Computed values

formula; case; theory; remark; result
three-coordinated Si bonded to one Ge, one O and one Si near the interface of HfO2/SiO2 on Si0.75Ge0.25(001) biaxially strained to Si; 0.6 Å into the Si0.75Ge0.25 from interface 1, the upper (001) face of Si0.75Ge0.25 against SiO2, total charge 0, reaction: Si• + HF → Si-F + H; r2SCAN; "one path at one site in one model; the released atom ends up bonded, not free; not checked against measurements"; "energy of the transition state with respect to the neutral dangling bond plus free HF 0.74 eV; energy change from the isolated neutral dangling bond and gaseous HF to the final state -1.12 eV; ΔE(∞), reactants and products each at infinite separation -0.13 eV"
a Si dangling bond (backed by two Si and one O) near the interface of HfSiO4 on Si(001); 0.6 Å into the Si from interface 2, the lower (001) face of Si against HfSiO4, total charge 0, reaction: Si• + HF → Si-F + H; LC-ωPBE; "one path at one site in one model; the released atom ends up bonded, not free; an end point may not be fully relaxed; more than one step, with one saddle converged; not checked against measurements"; energy of the transition state with respect to the neutral dangling bond plus free HF 1.45 eV